DFT results

polar orthorhombic (Pca21) HfO2 with Al on 12.5% of the cation sites and compensating vacancies on 3.12% of the O sites (stress-free, one quasi-random Hf28Al4O62 cell, single domain, axis 1 the long one and 3 along the polarization as counted from fluorite) was studied in DFT-r2SCAN (remark: not checked against measurements; a more distorted form of the stress-free polar phase is lower), where its d33,f (clamped film, along c) equals -7.33 pm/V.
polar orthorhombic (Pca21) Hf0.5Zr0.5O2 with Be on 3.12% of the cation sites and compensating vacancies on 1.56% of the O sites ((111) film at 0% biaxial strain, one quasi-random Zr16Hf15BeO63 cell, single domain, axis 1 the long one and 3 along the polarization as counted from fluorite) was studied in DFT-PBEsol (remark: not checked against measurements), where its effective thin-film piezoelectric coefficient d33,f (substrate-clamped, along the surface normal) equals -1.64 pm/V.
Within DFT-PBEsol, ferroelectric orthorhombic (Pca2_1) HfO2 with 3.12% uncompensated oxygen vacancies (per O site) ((001) film at -2% biaxial strain, Hf32O62 cell, single domain, axis 1 the long one and 3 along the polarization as counted from fluorite) (remark: not checked against measurements) is found to have an effective thin-film piezoelectric coefficient d33,f (substrate-clamped, along the surface normal) of -2.68 pm/V.
polar orthorhombic (Pca21) HfO2 with Ba on 6.25% of the cation sites and compensating vacancies on 3.12% of the O sites ((001) film at +2% biaxial strain, one quasi-random Hf30Ba2O62 cell, single domain, axis 1 the long one and 3 along the polarization as counted from fluorite) was studied in DFT-PBEsol (remark: not checked against measurements), where its effective thin-film piezoelectric coefficient d33,f (substrate-clamped, along the surface normal) equals -7.43 pm/V.
polar orthorhombic (Pca21) ZrO2 with Sr on 6.25% of the cation sites and compensating vacancies on 3.12% of the O sites ((001) film at +2% biaxial strain, one quasi-random Zr30Sr2O62 cell, single domain, axis 1 the long one and 3 along the polarization as counted from fluorite) was studied in DFT-r2SCAN (remark: not checked against measurements), where its effective thin-film piezoelectric coefficient d33,f (substrate-clamped, along the surface normal) equals -6.60 pm/V.
Within r²SCAN+rVV10, wurtzite AlN with 8.33% Lu on the cation sublattice ((0001) film at +2% biaxial strain, one quasi-random Al44Lu4N48 cell, single domain) (remark: this method missed its lab check) is found to have an effective thin-film piezoelectric coefficient d33,f (substrate-clamped, along the surface normal) of 7.67 pm/V.
Within DFT (LDA), wurtzite GaN with 8.33% Lu on the cation sublattice ((0001) film at 0% biaxial strain, one quasi-random Ga44Lu4N48 cell, single domain) (remark: the same calculation in r2SCAN+rVV10 missed its lab check) is found to have an effective thin-film piezoelectric coefficient d33,f (substrate-clamped, along the surface normal) of 3.03 pm/V.
Within DFT (LDA), HfO2:Ti (Pca2₁, Ti on 18.8% of cation sites) (stress-free, one quasi-random Hf26Ti6O64 cell, single domain, axis 1 the long one and 3 along the polarization as counted from fluorite) (remark: not checked against measurements; functionals disagree widely) is found to have a d33,f (clamped film, along c) of -4.20 pm/V.
Hf0.5Zr0.5O2:Si (Pca2₁, Si on 9.38% of cation sites) (stress-free, one quasi-random Zr15Hf14Si3O64 cell, single domain, axis 1 the long one and 3 along the polarization as counted from fluorite) was studied in DFT-PBEsol (remark: not checked against measurements; functionals disagree widely), where its d33,f (clamped film, along c) equals -12.16 pm/V.
wurtzite Al0.75Sc0.25N with 16.7% Y on the cation sublattice ((0001) film at +2% biaxial strain, one quasi-random Al28Sc12Y8N48 cell, single domain) was studied in r²SCAN+rVV10 (remark: this method missed its lab check), where its effective thin-film piezoelectric coefficient d33,f (substrate-clamped, along the surface normal) equals 18.36 pm/V.
polar Pca2₁ ZrO2 with cation-site fractions of 9.38% Al and 9.38% V (stress-free, one quasi-random Zr26Al3V3O64 cell, single domain, axis 1 the long one and 3 along the polarization as counted from fluorite) was studied in DFT-r2SCAN (remark: not checked against measurements; the polar phase is strongly distorted; functionals disagree widely), where its d33,f (clamped film, along c) equals -11.95 pm/V.
Within DFT-r2SCAN, Al,F-codoped polar orthorhombic HfO2 (Pca2₁) with Al on 12.5% of cation sites and F on 6.25% of anion sites (stress-free, one quasi-random Hf28Al4O60F4 cell, single domain, axis 1 the long one and 3 along the polarization as counted from fluorite) (remark: not checked against measurements; a more distorted form of the stress-free polar phase is lower) is found to have a d33,f (clamped film, along c) of -5.11 pm/V.
polar orthorhombic (Pca21) ZrO2 with Lu on 12.5% of the cation sites and compensating vacancies on 3.12% of the O sites (stress-free, one quasi-random Zr28Lu4O62 cell, single domain, axis 1 the long one and 3 along the polarization as counted from fluorite) was studied in DFT-r2SCAN (remark: not checked against measurements; functionals disagree widely), where its d33,f (clamped film, along c) equals -0.95 pm/V.
wurtzite AlN doped with Hf (6.25% of cation sites), charge-compensated by cation vacancies (2.08% of cation sites) ((0001) film at +1% biaxial strain, one quasi-random Al44Hf3N48 cell, single domain) was studied in DFT-r2SCAN (remark: the same calculation in r2SCAN+rVV10 missed its lab check), where its effective thin-film piezoelectric coefficient d33,f (substrate-clamped, along the surface normal) equals 6.29 pm/V.
Within DFT-r2SCAN, ferroelectric orthorhombic (Pca2_1) HfO2 with 1.56% uncompensated oxygen vacancies (per O site) ((001) film at +2% biaxial strain, Hf32O63 cell, single domain, axis 1 the long one and 3 along the polarization as counted from fluorite) (remark: not checked against measurements) is found to have an effective thin-film piezoelectric coefficient d33,f (substrate-clamped, along the surface normal) of -5.86 pm/V.
wurtzite Al0.67Sc0.33N with 16.7% La on the cation sublattice ((0001) film at -1% biaxial strain, one quasi-random Al24Sc16La8N48 cell, single domain) was studied in DFT-r2SCAN (remark: the same calculation in r2SCAN+rVV10 missed its lab check), where its effective thin-film piezoelectric coefficient d33,f (substrate-clamped, along the surface normal) equals 8.57 pm/V.
wurtzite GaN with 16.7% Y on the cation sublattice ((0001) film at -1% biaxial strain, one quasi-random Ga40Y8N48 cell, single domain) was studied in DFT-PBEsol (remark: the same calculation in r2SCAN+rVV10 missed its lab check), where its effective thin-film piezoelectric coefficient d33,f (substrate-clamped, along the surface normal) equals 3.90 pm/V.
Within DFT-r2SCAN, wurtzite AlN with 16.7% La on the cation sublattice ((0001) film at 0% biaxial strain, one quasi-random Al40La8N48 cell, single domain) (remark: the same calculation in r2SCAN+rVV10 missed its lab check) is found to have an effective thin-film piezoelectric coefficient d33,f (substrate-clamped, along the surface normal) of 3.62 pm/V.
wz-AlN:Zn,Si with 8.33% Zn and 8.33% Si as percentages of all cation sites ((0001) film at +1% biaxial strain, one quasi-random Al40Zn4Si4N48 cell, single domain) was studied in DFT-r2SCAN (remark: the same calculation in r2SCAN+rVV10 missed its lab check), where its effective thin-film piezoelectric coefficient d33,f (substrate-clamped, along the surface normal) equals 4.35 pm/V.
polar orthorhombic (Pca21) ZrO2 with Gd on 12.5% of the cation sites and compensating vacancies on 3.12% of the O sites ((111) film at 0% biaxial strain, one quasi-random Zr28Gd4O62 cell, single domain, axis 1 the long one and 3 along the polarization as counted from fluorite) was studied in DFT-PBEsol (remark: not checked against measurements; a more distorted form of the stress-free polar phase is lower; functionals disagree widely), where its effective thin-film piezoelectric coefficient d33,f (substrate-clamped, along the surface normal) equals -0.30 pm/V.
Within DFT-PBEsol, wurtzite GaN with 16.7% B on the cation sublattice ((0001) film at -2% biaxial strain, one quasi-random Ga40B8N48 cell, single domain) (remark: the same calculation in r2SCAN+rVV10 missed its lab check) is found to have an effective thin-film piezoelectric coefficient d33,f (substrate-clamped, along the surface normal) of -0.38 pm/V.
polar orthorhombic (Pca21) ZrO2 with La on 6.25% of the cation sites and Ta on 6.25% of the cation sites ((001) film at +2% biaxial strain, one quasi-random Zr28La2Ta2O64 cell, single domain, axis 1 the long one and 3 along the polarization as counted from fluorite) was studied in DFT-r2SCAN (remark: not checked against measurements), where its effective thin-film piezoelectric coefficient d33,f (substrate-clamped, along the surface normal) equals -10.31 pm/V.
wurtzite AlN with 8.33% Y on the cation sublattice ((0001) film at -2% biaxial strain, one quasi-random Al44Y4N48 cell, single domain) was studied in DFT-r2SCAN (remark: the same calculation in r2SCAN+rVV10 missed its lab check), where its effective thin-film piezoelectric coefficient d33,f (substrate-clamped, along the surface normal) equals 3.43 pm/V.
Within DFT (LDA), wz-AlN:Ca,Hf with 16.7% Ca and 16.7% Hf as percentages of all cation sites ((0001) film at -2% biaxial strain, one quasi-random Al32Ca8Hf8N48 cell, single domain) (remark: the same calculation in r2SCAN+rVV10 missed its lab check) is found to have an effective thin-film piezoelectric coefficient d33,f (substrate-clamped, along the surface normal) of 5.73 pm/V.
wz-GaN:Zn,Si with 16.7% Zn and 16.7% Si as percentages of all cation sites ((0001) film at 0% biaxial strain, one quasi-random Ga32Zn8Si8N48 cell, single domain) was studied in r²SCAN+rVV10 (remark: this method missed its lab check), where its effective thin-film piezoelectric coefficient d33,f (substrate-clamped, along the surface normal) equals 1.88 pm/V.
Within DFT (LDA), polar orthorhombic (Pca21) HfO2 with Al on 6.25% of the cation sites and compensating vacancies on 1.56% of the O sites ((111) film at +1% biaxial strain, one quasi-random Hf30Al2O63 cell, single domain, axis 1 the long one and 3 along the polarization as counted from fluorite) (remark: not checked against measurements) is found to have an effective thin-film piezoelectric coefficient d33,f (substrate-clamped, along the surface normal) of -1.18 pm/V.
Within r²SCAN+rVV10, Hf0.5Zr0.5O2:Ti (Pca2₁, Ti on 6.25% of cation sites) ((111) film at +2% biaxial strain, one quasi-random Hf15Zr15Ti2O64 cell, single domain, axis 1 the long one and 3 along the polarization as counted from fluorite) (remark: not checked against measurements) is found to have an effective thin-film piezoelectric coefficient d33,f (substrate-clamped, along the surface normal) of -1.45 pm/V.
Within DFT-PBEsol, polar orthorhombic (Pca21) ZrO2 with La on 6.25% of the cation sites and compensating vacancies on 1.56% of the O sites ((111) film at -2% biaxial strain, one quasi-random Zr30La2O63 cell, single domain, axis 1 the long one and 3 along the polarization as counted from fluorite) (remark: not checked against measurements) is found to have an effective thin-film piezoelectric coefficient d33,f (substrate-clamped, along the surface normal) of -6.22 pm/V.
polar orthorhombic (Pca21) Hf0.5Zr0.5O2 with Ca on 6.25% of the cation sites and compensating vacancies on 3.12% of the O sites ((111) film at 0% biaxial strain, one quasi-random Hf15Zr15Ca2O62 cell, single domain, axis 1 the long one and 3 along the polarization as counted from fluorite) was studied in DFT (LDA) (remark: not checked against measurements), where its effective thin-film piezoelectric coefficient d33,f (substrate-clamped, along the surface normal) equals -1.04 pm/V.
Within r²SCAN+rVV10, wz-AlN:Ca,Ti with 8.33% Ca and 8.33% Ti as percentages of all cation sites ((0001) film at +3% biaxial strain, one quasi-random Al40Ca4Ti4N48 cell, single domain) (remark: this method missed its lab check) is found to have an effective thin-film piezoelectric coefficient d33,f (substrate-clamped, along the surface normal) of 11.22 pm/V.
Within DFT-r2SCAN, polar orthorhombic (Pca21) Hf0.5Zr0.5O2 with La on 6.25% of the cation sites and compensating vacancies on 1.56% of the O sites ((001) film at -2% biaxial strain, one quasi-random Hf15Zr15La2O63 cell, single domain, axis 1 the long one and 3 along the polarization as counted from fluorite) (remark: not checked against measurements; functionals disagree widely) is found to have an effective thin-film piezoelectric coefficient d33,f (substrate-clamped, along the surface normal) of -1.74 pm/V.
Within DFT-PBEsol, polar orthorhombic (Pca21) HfO2 with La on 6.25% of the cation sites and compensating vacancies on 1.56% of the O sites ((111) film at +1% biaxial strain, one quasi-random Hf30La2O63 cell, single domain, axis 1 the long one and 3 along the polarization as counted from fluorite) (remark: not checked against measurements) is found to have an effective thin-film piezoelectric coefficient d33,f (substrate-clamped, along the surface normal) of -2.13 pm/V.